DFT results

We ran HSE06-D3(BJ)//r2SCAN+rVV10 on the reaction Hf(HCOO)3* + F* + HCOOH(g) → Hf(HCOO)4* + HF(g) at a top Hf atom (originally bonded to 5 F and 1 O) on amorphous HfO2 with 6.7 F per nm² (1.19 nm² cell) (remark: not checked against measurements; a state may be metastable; one patch of a glass that a learned potential made; the surface is metastable, as it has a lower form) and found that its energy of reaction for ligand uptake is 0.18 eV.

We ran HSE06-D3(BJ)//r2SCAN+rVV10 on the reaction Hf(CH3)3* + F* + Al(CH3)3(g) → Hf(CH3)4* + AlF(CH3)2(g) at a top Hf atom (originally bonded to 6 F) on amorphous HfOF₂ model (cell area 1.39 nm²) (remark: not checked against measurements; one site of one small amorphous model) and found that its energy of reaction for ligand uptake is 0.44 eV.